Calculated properties

With PBEsol+DMFT at 600 K with a fixed double counting, we obtain for rhombohedral PbTiS$_2$ [R$\bar{3}$m, no. 166] (double counting: fixed, kelvin: 600) a spectral weight on magnetic ions normalised to the total at the poorer edge of the DMFT energy gap, assigned 0 if there is no gap or a broad band sets it of 0.0 %.
Calculations on tetragonal CrSI [P4$_2$/mmc, no. 131] (double counting: following, kelvin: 600) with PBEsol+DMFT at 600 K yield a spectral weight on magnetic ions normalised to the total at the poorer edge of the DMFT energy gap, assigned 0 if there is no gap or a broad band sets it of 41 %.
Calculations on rhombohedral manganic oxide (Mn$_2$O$_3$) [R$\bar{3}$, no. 148] (double counting: following, kelvin: 600) with PBEsol+DMFT at 600 K yield a spectral weight on magnetic ions normalised to the total at the poorer edge of the DMFT energy gap, assigned 0 if there is no gap or a broad band sets it of 43 %.
Calculations on orthorhombic CrSeI [Pmmn, no. 59] (double counting: following, kelvin: 600) with PBEsol+DMFT at 600 K yield a spectral weight on magnetic ions normalised to the total at the poorer edge of the DMFT energy gap, assigned 0 if there is no gap or a broad band sets it of 45 %.
With PBEsol+DMFT at 600 K with a fixed double counting, we obtain for tetragonal MnCoAl$_2$ [P4/mmm, no. 123] (double counting: fixed, kelvin: 600) a spectral weight on magnetic ions normalised to the total at the poorer edge of the DMFT energy gap, assigned 0 if there is no gap or a broad band sets it of 0.0 %.
With PBEsol+DMFT at 600 K with a fixed double counting, we obtain for orthorhombic NbMn$_2$B$_4$ [Immm, no. 71] (double counting: fixed, kelvin: 600) a spectral weight on magnetic ions normalised to the total at the poorer edge of the DMFT energy gap, assigned 0 if there is no gap or a broad band sets it of 0.0 %.
Calculations on ThFe5 [P6/mmm] (double counting: fixed, kelvin: 600) with PBEsol+DMFT at 600 K with a fixed double counting yield a spectral weight on magnetic ions normalised to the total at the poorer edge of the DMFT energy gap, assigned 0 if there is no gap or a broad band sets it of 0.0 %.